First-principles data

With PBEsol, harmonic, we obtain for cubic Li2RhIn (F-43m) a softest optical mode frequency at q = 0 in GGA-PBEsol (negative if unstable) of 165 1/cm, a highest Γ-point phonon frequency without LO-TO splitting (PBEsol) of 393 1/cm, a lowest phonon frequency at cell-doubling q-points (PBEsol, negative if imaginary) of 55 1/cm, a most negative phonon frequency (PBEsol, 0 if no imaginary modes) of 0 1/cm, a PBEsol highest phonon frequency ω_max of 401 1/cm and an average phonon frequency (PBEsol) of 229 1/cm.

With PBEsol, harmonic, we obtain for LiGaGe-type LiZnSb (element: Sb) a softest optical mode frequency at q = 0 in GGA-PBEsol (negative if unstable) of 62 1/cm, a highest Γ-point phonon frequency without LO-TO splitting (PBEsol) of 262 1/cm, a lowest phonon frequency at cell-doubling q-points (PBEsol, negative if imaginary) of 20 1/cm, a most negative phonon frequency (PBEsol, 0 if no imaginary modes) of 0 1/cm, a PBEsol highest phonon frequency ω_max of 282 1/cm and an average phonon frequency (PBEsol) of 154 1/cm.

With PBEsol, harmonic, we obtain for cubic DyPd2Pb (Fm-3m) a softest optical mode frequency at q = 0 in GGA-PBEsol (negative if unstable) of 62 1/cm, a highest Γ-point phonon frequency without LO-TO splitting (PBEsol) of 124 1/cm, a lowest phonon frequency at cell-doubling q-points (PBEsol, negative if imaginary) of 21 1/cm, a most negative phonon frequency (PBEsol, 0 if no imaginary modes) of 0 1/cm, a PBEsol highest phonon frequency ω_max of 136 1/cm and an average phonon frequency (PBEsol) of 85 1/cm.

With PBEsol, harmonic, we obtain for cubic LiCo2Ge (Fm-3m) a softest optical mode frequency at q = 0 in GGA-PBEsol (negative if unstable) of 233 1/cm, a highest Γ-point phonon frequency without LO-TO splitting (PBEsol) of 511 1/cm, a lowest phonon frequency at cell-doubling q-points (PBEsol, negative if imaginary) of 116 1/cm, a most negative phonon frequency (PBEsol, 0 if no imaginary modes) of 0 1/cm, a PBEsol highest phonon frequency ω_max of 512 1/cm and an average phonon frequency (PBEsol) of 279 1/cm.